{"formula": "a-InGaZnO4 (cooling rate 3 K/ps)", "case": "O atom (bonded to 4 In; 3.81 Å from the defect) at an O vacancy (charge 0; the missing O was bonded to 1 In, 1 Ga and 2 Zn; nearest metals Ga at 1.6 Å, Zn at 1.9 Å, Zn at 2.5 Å, In at 2.5 Å and Ga at 3.5 Å)", "xc": "DFT-r2SCAN", "remark": "such values missed their lab check; a learned potential made the glass", "C_Q (e²qQ/h) of ¹⁷O [MHz]": 1.91, "quadrupole asymmetry parameter η": 0.04}
{"formula": "amorphous In-Zn-O with In:Zn = 1:3", "case": "O atom (bonded to 2 In and 2 Zn; 3.54 Å from the defect) at an O vacancy (charge 0; the missing O was bonded to 2 In and 2 Zn; nearest metals Zn at 1.6 Å, Zn at 1.8 Å, In at 1.9 Å, In at 2.8 Å and Zn at 2.9 Å)", "xc": "DFT-r2SCAN", "remark": "such values missed their lab check; a learned potential made the glass", "C_Q (e²qQ/h) of ¹⁷O [MHz]": 1.57, "quadrupole asymmetry parameter η": 0.50}